| crystal | case | method | remark | infrared intensity (per cell, field normal to the surface) [km/mol] |
|---|---|---|---|---|
| OH-terminated amorphous SiO$_{2}$ (4.1 OH nm⁻²) | band of the bend of OH bonded to Si (mixed with the motion of the slab's own bonds; the lower in wavenumber of 2 such; one mode per cell) at the reacting site before the step O-H* + SiH2I2 → O-SiH2I* + HI, 1.5 nm² cell | rev-vdW-DF2 | not checked against measurements; one small patch, and a learned potential made the glass; less sure, as it couples to atoms that were held | 20 |